Within DFT-PBE, ZrSi5C6 (R3, #146) is found to have a harmonic average of the effective mass of holes over crystal directions of 1.107 m₀. Within DFT-PBEsol, CaAl2 (P6/mmm) (started as P6/mmm) is found to have a density of electronic states g(E) within roughly 0.2 eV on either side of the Fermi level of 0.459 states/eV per atom and a mean Fermi velocity ⟨v_F⟩ of 7.299 10⁵ m/s. ThCr2B6 (Immm) (-3% uniaxial strain along [001], other dimensions held) was studied in DFT-r2SCAN, where its density of electronic states g(E) within roughly 0.2 eV on either side of the Fermi level equals 0.312 states/eV per atom, its energy difference ΔE with respect to the unstrained lattice equals 16.14 meV per atom and its uniaxial tensile stress (negative in compression) equals -18.85 GPa. WMo (Cmmm, #65) (under uniaxial strain of -1.6% in the [001] direction) was studied in PET-OMat-S (machine-learned potential), where its volume per atom equals 16 Å³ per atom.